Simulation summary

Formula & Symmetry & Case & Method & Result \\
\hline
intermetallic ZrCoPt$_{2}$ & P4/mmm, no. 123 & substitutional Cu impurity at the Pt site, 1/16 substitution & r2SCAN & density of states within about 0.4 eV of the Fermi energy 0.382 states/eV per atom; DOS spin polarization near E$_{F}$ -60.00 %; net magnetic moment of the simulation cell (spin only) 6.316 Bohr magnetons; maximum spin magnetic moment on a single atom 1.244 Bohr magnetons \\
Pt12PdIn3 & P4/mmm & neutral In vacancy (site 1 of 2), 32-atom cell & r²SCAN+SOC & density of states within about 0.4 eV of the Fermi energy 0.872 states/eV per atom \\